Calculated properties

optB88-vdW run on Sc5InN6 in Cmmm, +1.5% biaxial strain in the (100) plane (remark: doubtful) finished: direction-averaged hole mass m_h (harmonic mean) = 0.356 m_0
PET-OMat-S (machine-learned potential) run on monoclinic bismuth tantalum selenide BiTaSe₄ in Cm, no. 8 finished: arithmetic mean of the Voigt and Reuss shear moduli = 7.46 GPa, E_VRH = 19.35 GPa, polycrystalline Poisson's ratio ν (Hill average) = 0.297, v_L (polycrystal) = 1.984 km s⁻¹, polycrystalline shear wave velocity = 1.067 km s⁻¹, θ_D^el = 114.4 K
DFT-LDA run on W2S3Se in P3m1 (remark: doubtful: it includes the strain energy of another functional's geometry) finished: ΔH_f = -0.9 eV/atom
r²SCAN+D3(BJ) run on monoclinic W₃MoSe₂Te₆ in Pm, no. 6, -3% (001) biaxial strain finished: largest Te–ligand distance in the first coordination shell = 2.778 angstrom, lattice strain Δd/d_0 of the (001) planes = 2.757 %
HSE06@PBE run on monoclinic indium aluminum gallium oxide In₂AlGaO₆ in Cm, no. 8, -3% (100) biaxial strain finished: computed E_g = 4.0 eV
DFT (PBE) run on Cd2SeTe in P-4m2 finished: average volume per atom = 33 Å³/atom
LAK run on alpha-Li₂O, -1% (111) biaxial strain (remark: doubtful) finished: wavenumber of the lowest-lying optical phonon at the Brillouin zone centre (negative if imaginary) = 446.3 cm^-1
GFN1-xTB (tight binding) run on rhombohedral tin germanide SnGe₃ in R3m, no. 160 finished: average volume per atom = 26 Å³/atom
DFT (PBEsol) run on Ta2TiC3 in P-3m1 finished: lattice constant a = 3.115 angstrom, unit cell dimension c = 7.596 angstrom, mass per unit volume = 11.60 g/cm^3, mean nearest-neighbour distance = 2.193 angstrom, minimum distance from C to its nearest neighbors = 2.181 angstrom, largest C–ligand distance in the first coordination shell = 2.219 angstrom
DFT (PBE) run on tetragonal tungsten cobalt carbide W₂CoC₂ in P4/mbm, no. 127 finished: average volume per atom = 10 Å³/atom
DFT (PBE) run on monoclinic PtNiCu₂ intermetallic in C2/m, no. 12, +3% biaxial (010) strain at constant perpendicular cell length finished: electronic density of states at the Fermi level N(E_F) = 0.631 states/eV per atom, average electron speed at the Fermi level = 4.402 10⁵ m/s, average in-plane normal stress (+ tensile, − compressive) = 10.48 GPa
DFT (PBE) run on hexagonal tantalum niobium nitride Ta₂NbN₃ in P6̄2m, no. 189, -0.5% (0001) biaxial strain finished: near-Fermi-level density of states (DOS, window half-width ≈ 0.4 eV) = 0.075 states/eV per atom, total energy per atom referenced to zero strain = 1.491 meV per atom, average in-plane normal stress (+ tensile, − compressive) = -3.921 GPa